Crystal & Symmetry & Case & Functional & Remark & Result & observed \\
\hline
TiMgN₂ & No. 166 & - & B3PW91 & - & calculated VBM–CBM gap 1.7 eV & - \\
Rb₂AsF₅ & No. 107 & - & DD-PBE0 & - & calculated smallest direct gap 9.311 eV & - \\
ordered Zr₂CS₀.₅Se₀.₅ & No. 187 & - & vdW-DF2 & - & average volume per atom 17 Å³ per atom & - \\
ordered Ge₀.₂Si₀.₈C & No. 119 & with the lattice vectors of SnSi₄C₅ & r²SCAN & - & nearest-neighbor distance averaged over all atoms 1.938 Å; average distance from the Ge site to its 4 nearest neighbors 1.998 Å & - \\
ordered CdSe₀.₂₅S₀.₅Te₀.₂₅ & No. 6 & - & r²SCAN & - & calculated VBM–CBM gap 0.9 eV & - \\
ordered In₀.₅Al₀.₅P₀.₇₅As₀.₂₅ & No. 115 & with the lattice vectors of In₂Ga₂P₃As & r²SCAN & - & softest optical mode frequency at q = 0 (negative if unstable) 53.47 1/cm & - \\
CuAuLu₂Ge₂ & No. 156 & - & GGA-PBEsol & - & average volume per atom 18 Å³ per atom & - \\
Pb2O3 & P21/c & +3% uniaxial strain along [100] & GGA-PBEsol & doubtful & mean electronic dielectric constant ε_∞ 7.583; n_avg (long-wavelength limit, mean over directions) 2.754 & - \\
NaSr2LaSe4 & P2/m & - & HSE & - & calculated smallest direct gap 2.281 eV & - \\
InZn₂Pt & No. 119 & with the lattice vectors of PtAu₂In & r²SCAN & - & ab-plane ρ × λ 13.40 10⁻¹⁶ Ω m²; ρλ product along [001] 22.88 10⁻¹⁶ Ω m² & - \\
ZnAuPtTi & No. 119 & - & GGA-PBEsol & - & compression modulus 180 GPa & - \\
HfLaMg₆ & No. 123 & - & GGA-PBEsol & - & compression modulus 45 GPa & - \\
BN (boron nitride) & No. 187 & - & HSE06+BSE & - & exciton binding energy (lowest direct state) 0.683 eV; optical gap (lowest bright exciton) 5.123 eV; refractive index at 589 nm including excitonic effects 2.179 & BN (cubic, F-43m): refractive index 2.097 (at 712.5 nm, 300 K); BN (hBN, P63/mmc): exciton binding energy 149 meV (single crystal, optical absorption and cathodoluminescence) \\
ordered LaRuSi₀.₇₅Ge₀.₂₅ & No. 107 & at a pressure of 1.5 GPa & GGA-PBEsol & - & near-Fermi-level density of states (DOS, window half-width ≈ 0.4 eV) 0.692 states/eV per atom & - \\
RhKCs₂H₆ & No. 225 & - & GGA-PBEsol & - & Voigt-Reuss-Hill Poisson ratio ν_VRH 0.268; v_L (polycrystal) 3.166 km/s; polycrystalline transverse sound velocity 1.783 km/s; elastic Debye temperature θ_D 231.0 K & - \\
TiNi2Al & Fm-3m & - & rVV10 & - & average volume per atom 13 Å³ per atom & - \\